r²SCAN predicts that As1 Ga1 Ni2 O6 (space group R3) has a calculated smallest direct gap of 1.387 eV.